Computed values

CN-covered Al/Ru-terminated RuAl(110), 1.01 nm² cell by optB88-vdW//rev-vdW-DF2 (remark: not checked against measurements; lies above a mixture of thinner and denser layers in rev-vdW-DF2) -> Ē_f per adsorbate (θ = 8.9 nm⁻², zero of energy: CH4(g), NH3(g), H2(g)) 2.18 eV
an adlayer of NH2 on Al-terminated D023-ZrAl3(110), 1.47 nm² cell by RPBE//rev-vdW-DF2 (remark: not checked against measurements; the surface itself rearranges; may be far too high, as forms that rebuild the surface were set aside) -> integral formation energy per adsorbate at 12.2 nm⁻², NH3(g)/H2(g) references -0.16 eV, integral formation energy per adsorbate at 14.3 nm⁻², NH3(g)/H2(g) references -0.02 eV, integral formation energy per adsorbate at 16.3 nm⁻², NH3(g)/H2(g) references 0.29 eV